Simulation summary

According to DFT-PBEsol, AlCrTiC (space group P3m1) (-3% strain applied along the [0001] axis) has a density of states within about 0.4 eV of the Fermi level of 0.602 states/eV per atom, an energy relative to the unstrained cell of 9.566 meV/atom and a uniaxial stress, positive in tension of -8.225 GPa.